Within DFT (r2SCAN), a (110)-oriented TaNiGa surface [#216] (outermost layer TaNiGa, subsurface TaNiGa) is found to have a surface relaxation Δz of the outer Ta atoms (relative to the slab center, outward positive) of -0.05 Å, a surface relaxation Δz of the outer Ni atoms (relative to the slab center, outward positive) of -0.07 Å and a surface relaxation Δz of the outer Ga atoms (relative to the slab center, outward positive) of -0.04 Å.
The (103) surface of Hf2Au [I4/mmm] (ending in Hf2Au over Hf2Au) was studied in DFT (r2SCAN), where its E_surf equals 1.8 J m-2.
Al(Zr) in Cs2ZrF6 [#164] was studied in hybrid DFT (HSE06) (remark: further charges may be stable), where its acceptor ionization energy (0/-1) equals 2.34 eV and its Ec − ε(0/-1) equals 6.88 eV.
Within DFT (r2SCAN), NpAl2 [#227] is found to have a total magnetic moment per atom of 0.0 Bohr magnetons per atom. Experimentally, it has a saturation moment per atom of 0.533 μB (cubic, magnetization).
The (100) surface of MoO(HSO4)(SO4) [P21/c] (ending in O over O and S) was studied in r²SCAN+U+rVV10, where its calculated surface band gap equals 3.21 eV.
Within hybrid DFT (HSE06), interstitial S in Sb8Se3S9 [P-1] (remark: further charges may be stable) is found to have an ε(+4/0) − Ev of 0.40 eV, an Ec − ε(+4/0) of 1.29 eV, an ε(0/-2) − Ev of 1.21 eV and an Ec − ε(0/-2) of 0.47 eV.
Within hybrid DFT (HSE06), a (010)-oriented ZrCl4 surface [#13] (outermost layer 2 Cl, subsurface Zr, from the bulk band edges) is found to have an electron affinity of 4.2 eV.
Within PBE0, the (N(O)–Ta(Hf)) defect complex in monoclinic HfO2 [#14] is found to have an ε(+3/0) − Ev of 1.79 eV, an acceptor ionization energy (0/-1) of 5.42 eV and an ε(-1/-2) − Ev of 5.92 eV.
In(Cd) in Cd2ZnTe2Se [#36] was studied in r²SCAN+rVV10 with HSE06 band edges (remark: further charges may be stable), where its unpaired-spin count for q = +1 equals 0.00 and its unpaired-spin count for q = 0 equals 1.
The (201) surface of SrAu3Ge [P4/nmm] (ending in Ge over Au) was studied in DFT (r2SCAN), where its E_surf equals 0.6 J m-2.
Within DFT (r2SCAN), the (001) surface of Cu3Sn [I4/mmm] (ending in 2 Cu over CuSn and, on the other side, ending in CuSn over 2 Cu) is found to have an average surface energy of the two slab faces of 1.18 J m-2 and a tensile surface stress averaged over both faces and all in-plane directions of 0.6 N/m.
Neutral V(Ge) in Ge2Te3 [#162] (site 2e at 0 0 0.17, Ge-rich) was studied in r²SCAN+rVV10, where its unrelaxed E_form equals 2.60 eV.
a (110)-oriented CdBeS2 surface [#26] (outermost layer CdBeS, subsurface S, from the bulk band edges) was studied in hybrid DFT (HSE06), where its IP equals 6.3 eV.
a (10-1)-oriented Rb2PaF7 surface [#15] (outermost layer F, subsurface Rb) was studied in DFT (r2SCAN), where its E_surf equals 0.2 J m-2.
Within r²SCAN+rVV10, YbSiTe3 [#148] is found to have a monolayer thickness excluding van der Waals radii of 4.02 Å, a center-to-center distance between adjacent layers in the bulk of 6.98 Å and a minimum interlayer atom–atom distance of 4.01 Å.
A dilute Si dopant in TiW [#227] was studied in DFT (r2SCAN) (remark: it replaces W; with a chemical potential of -0.11 eV for the replaced atom), where its E_sol relative to the pure solute element equals -0.95 eV.
Within r²SCAN with HSE06 band edges, Ca(Cs) in CsOH·2H2O [#29] (site 4a at 0.15 0.4 0.39) (remark: further charges may be stable) is found to have an unpaired-spin count for q = +1 of 0.00 and an unpaired-spin count for q = 0 of 1.
P(N) in C18H18Br2N2 [#14] was studied in r²SCAN+rVV10 with HSE06 band edges, where its ε(+2/0) − Ev equals 0.27 eV and its Ec − ε(+2/0) equals 3.89 eV.
Within r²SCAN with HSE06 band edges, N(i) in diamond cubic Si [#227] (in the growth that favours it most) is found to have a ΔHf (EF = E_VBM + Eg/2) of 3.30 eV.
Within DFT (r2SCAN), a (150)-oriented SmMnSi2 surface [#63] (outermost layer Mn, subsurface 2 Si) is found to have a surface relaxation Δz of the outer Mn atoms (relative to the slab center, outward positive) of -0.16 Å.
Within r²SCAN+rVV10, a random mixed crystal of Mo(Se1−xTex)2 (x = 0.0605) [#160] is found to have a volume per atom of 21 Å^3/atom.
Al(Cu) in Cu2Al2TeS3 [#5] was studied in r²SCAN with HSE06 band edges (remark: further charges may be stable), where its no-phonon line energy for hole trapping by the defect in charge state 0 equals 1.42 eV, its lattice reorganization energy λ (h⁺ capture, initial q = 0) equals 0.63 eV, its average phonon energy for hole capture in charge state 0 equals 33 meV, its lower limit of the Huang-Rhys parameter for hole capture at q = 0 equals 19.2, its ΔEb (classical, nonradiative hole capture, q = 0) equals 0.25 eV and its luminescence band maximum for radiative capture of a hole by the defect with charge 0 equals 0.79 eV.
a (103)-oriented AgCuHgGeS4 surface [#82] (outermost layer S, subsurface Ge, from the bulk band edges) was studied in hybrid DFT (HSE06), where its IP equals 6.0 eV.
a (210)-oriented ZrVP surface [#62] (outermost layer P, subsurface Zr) was studied in DFT (r2SCAN), where its half the trace of the surface stress tensor (tensile positive) equals 1.5 N/m.
a (111)-oriented Ba2Pd5In4 surface [#69] (outermost layer Pd, subsurface Ba and, on the other side, outermost layer Ba, subsurface In) was studied in DFT (r2SCAN), where its average surface energy of the two slab faces equals 0.81 J m-2 and its tensile surface stress averaged over both faces and all in-plane directions equals 0.8 N/m.
Within DFT (r2SCAN), a (101)-oriented TmFe2Si2 surface [#139] (outermost layer half a plane of Tm, subsurface Fe) is found to have an E_surf of 2.1 J m-2.
V(Mg) in Mg4CdS5 [#119] (site 4e at 0 0 0.4) was studied in r²SCAN with HSE06 band edges (remark: further charges may be stable), where its free-to-bound emission linewidth at room temperature (electron capture in charge state -1) equals 0.45 eV.
A random mixed crystal of HfxV1−xO2 (x = 0.938) [#14] was studied in DFT (r2SCAN), where its volume per atom equals 11 Å^3/atom.
Within r²SCAN with HSE06 band edges, V(As) in CoAsS [#31] (in the growth that favours it most) (remark: further charges may be stable) is found to have a formation energy in the -2 charge state with the Fermi level at the valence band maximum of 2.60 eV.
K(Ba) in cubic BaSnO3 was studied in r²SCAN with HSE06 band edges (remark: further charges may be stable), where its unpaired-spin count for q = 0 equals 1 and its unpaired-spin count for q = -1 equals 0.00.
Within r²SCAN with HSE06 band edges, In(Bi) in AgBi2InS5 [#36] (site 4a at 0 0.35 0.28, in the growth that favours it most) (remark: further charges may be stable) is found to have a formation energy in the 0 charge state with the Fermi level at the valence band maximum of 1.10 eV, a formation energy in the -1 charge state with the Fermi level at the valence band maximum of 2.15 eV and a formation energy in the -2 charge state with the Fermi level at the valence band maximum of 3.28 eV.
Within r²SCAN on a learned potential's paths, N migration by the vacancy mechanism in WC-type MoN [P-6m2] (path: the easiest) is found to have an activation energy for migration of 1.67 eV.